When TiW2Au (space group P4/nmm) is calculated with r²SCAN, the modulus of elasticity in shear is 105 GPa and the Young's modulus is 272 GPa.